Formula  Symmetry  System  Theory  Remark  Result
amorphous In-Ga-Zn oxide (In:Ga:Zn = 1:4:1)  -  O atom (neighbours In at 2.08 Å (which has 5 O), In at 2.12 Å (5 O), In at 2.12 Å (6 O); 2.32 Å from the defect) at an O vacancy (charge +2; the missing O was bonded to 3 In and 1 Ga; nearest metals In at 2.4 Å, In at 2.5 Å, In at 2.5 Å, Ga at 2.5 Å and Ga at 3.2 Å)  r2SCAN ΔSCF  not checked against measurements; a learned potential made the glass; includes a lasting rearrangement of the glass; without the cell's charged background, about 0.2 eV higher per unit of positive charge  O 1s BE shift vs. mean O BE of the defect-free film -0.08 eV
wurtzite aluminum nitride  -  Hf-on-Al substitution next to an O-on-N substitution, charge -2, atom: O with 3 Al at 1.78 to 1.99 Å, 1 Hf at 2.09 Å and 1 N at 2.31 Å, part of the defect  r2SCAN ΔSCF  such values missed their lab check  O 1s core-level binding energy shift relative to substitutional O on the N site in charge state +1 -4.32 eV; O 1s initial-state CLS vs. O_N (q = +1) -4.17 eV; final-state contribution to the O 1s core-level shift relative to O on the N site in charge state +1 -0.15 eV
non-crystalline In₂O₃  -  O atom (neighbours In at 2.13 Å (which has 5 O), In at 2.15 Å (6 O), In at 2.25 Å (5 O), In at 2.35 Å (6 O); 2.44 Å from the defect) at an O vacancy holding one H (charge +1; as H on metal; the missing O was bonded to 4 In; nearest metals In at 2.3 Å, In at 2.4 Å, In at 2.5 Å, In at 2.6 Å and In at 3.5 Å)  HSE06 ΔSCF on r2SCAN geometries  not checked against measurements; a learned potential made the glass; without the cell's charged background, about 0.2 eV higher per unit of positive charge  O 1s BE shift vs. mean O BE of the defect-free film -0.17 eV
Si(001) channel with La-doped HfO₂/SiO₂ as gate dielectric  -  added O atom (bonded to 1 H at 0.96 Å and 1 Si at 1.63 Å with an angle of 123°; 0.9 Å into the amorphous SiO2 from the Si/SiO2 interface at the channel's lower face) at a Si dangling bond (backed by two Si and one O) with added OH (charge 0; 0.7 Å into the amorphous SiO2 from the Si/SiO2 interface at the channel's lower face) in a stack  PBEsol ΔSCF on HSE06 geometries  atoms' shifts narrowly missed their lab check; one small model of the interface  O 1s XPS peak shift on the binding-energy scale, measured from the mean position inside the defect-free amorphous SiO₂ covering the top of the channel -0.55 eV; initial-state part of the O 1s shift relative to the mean line inside the amorphous SiO₂ on the channel's upper face without the defect -0.32 eV; relaxation (final-state) component of the O 1s BE shift with respect to the mean line in the undefected amorphous SiO₂ on the channel's upper face -0.23 eV
amorphous In-Ga-Zn-O (In:Ga:Zn = 1:2:1)  -  O atom (neighbours Ga at 1.91 Å (which has 5 O), Ga at 1.97 Å (5 O), Ga at 1.97 Å (6 O); 2.43 Å from the defect) at interstitial H (charge -1; as H on metal; nearest metals Zn at 1.6 Å, Ga at 1.8 Å, Ga at 2.6 Å, Ga at 3.2 Å and In at 3.2 Å)  HSE06 ΔSCF on r2SCAN geometries  not checked against measurements; a learned potential made the glass; usually not the lowest form at this charge; includes a lasting rearrangement of the glass; without the cell's charged background, about 0.2 eV higher per unit of positive charge  O 1s BE shift vs. mean O BE of the defect-free film -0.51 eV
hydroxylated monoclinic HfO2(001), with 7.6 bridging OH per nm²  -  O atom (bonded to N, and to Hf of the surface) of intact adsorbed N2O, coverage 0.95 per nm²  PBEsol ΔSCF on r2SCAN+rVV10 geometries  not checked against measurements; less sure, as electrons probably drifted into a level that the hole pulls down  EB(O 1s) − EB(O 1s, O bonded to N in N₂O gas) -0.95 eV
amorphous HfO2 on amorphous In2O3  -  O atom (bonded to 2 In at 2.06 to 2.10 Å and 1 Hf at 2.17 Å; 4.1 Å from the defect's centre; 1.4 Å into the amorphous In2O3 from the interface) at Al on In's site with added H (charge +1; 1.0 Å into the amorphous HfO2 from the interface) in a stack  HSE06 ΔSCF  atoms' shifts narrowly missed their lab check; one small model of the interface  O 1s chemical shift relative to the same atom in the absence of the defect -0.44 eV
zirconium silicate (ZrSiO₄)  I4₁/amd  Si vacancy next to H at an interstitial site, charge -3, atom: O with 2 Zr at 1.92 to 2.04 Å, 1.7 Å from the defect  r2SCAN ΔSCF  such values missed their lab check  O 1s core-level binding energy shift from the defect-free crystal -2.96 eV; initial-state O 1s binding-energy shift with respect to the pristine crystal -2.32 eV; final-state relaxation contribution to the O 1s BE shift from the perfect-lattice value -0.64 eV
amorphous In-Ga-Zn-O (In:Ga:Zn = 2:3:1)  -  O atom (neighbours Zn at 1.93 Å (which has 4 O), Ga at 2.01 Å (5 O), Ga at 2.09 Å (5 O), In at 2.16 Å (5 O); 2.53 Å from the defect) at an O vacancy holding one H (charge +1; as H on metal; the missing O was bonded to 2 In, 1 Ga and 1 Zn; nearest metals Ga at 2.1 Å, In at 2.2 Å, Zn at 2.3 Å, In at 2.9 Å and Ga at 3.5 Å)  HSE06 ΔSCF on r2SCAN geometries  not checked against measurements; a learned potential made the glass; without the cell's charged background, about 0.2 eV higher per unit of positive charge  O 1s BE shift vs. mean O BE of the defect-free film 0.30 eV
simulation model 2 of a non-crystalline SiO₂ layer over non-crystalline InGaZnO₄  -  O atom (bonded to 1 H at 0.97 Å and 1 Si at 1.58 Å with an angle of 128°; bonded to the added H; 4.2 Å into the amorphous SiO2 from the interface) at an O vacancy with added H (charge +3; 4.6 Å into the amorphous SiO2 from the interface) in a stack  HSE06 ΔSCF  atoms' shifts narrowly missed their lab check; one small model of the interface; includes a wider rearrangement of the stack; atoms move off their sites; the passivant doesn't stay bonded at the defect; includes this model's interface dipole  O 1s CLS vs. mean BE inside defect-free a-InGaZnO₄ 3.61 eV
amorphous Ga-Zn oxide (Ga:Zn = 1:2)  -  O atom (neighbours Ga at 1.87 Å (which has 4 O), Ga at 1.88 Å (4 O), Ga at 1.91 Å (4 O)), defect-free, quenched sample 3  r2SCAN ΔSCF  not checked against measurements; a learned potential made the glass  O 1s BE shift vs. mean O BE of the defect-free film 1.04 eV
amorphous In-Ga-O with In:Ga = 1:5  -  O atom (of a hydroxyl; neighbours Ga at 1.84 Å (which has 4 O), In at 2.10 Å (6 O); H at 0.987 Å; 0.99 Å from the defect) at interstitial H (charge -1; as a hydroxyl; nearest metals Ga at 2.2 Å, In at 2.6 Å, Ga at 2.8 Å, Ga at 2.8 Å and Ga at 3.1 Å)  HSE06 ΔSCF on r2SCAN geometries  a learned potential made the glass; metals trap two of the electrons, and in HSE06 such forms are almost never as stable as charge +1; includes a lasting rearrangement of the glass; without the cell's charged background, about 0.2 eV higher per unit of positive charge  O 1s BE shift vs. mean O BE of the defect-free film 0.53 eV